DFT results

Crystal  Theory  Remark  Reaction threshold energy from thermochemistry at 0 K [eV]
gas-phase dissociative electron attachment e⁻ + TiH(NHMe)3 → Ti(NHMe)3 + H⁻  PBE0-D3(BJ)//ωB97X-D3(BJ)  not checked against measurements  2.02
EI fragmentation of gaseous Re(NH2) to Re⁺ (Re(NH2) + e⁻ → Re⁺ + NH2 + 2e⁻)  B2GP-PLYP-D3(BJ)//ωB97X-D3(BJ)  not checked against measurements  10.49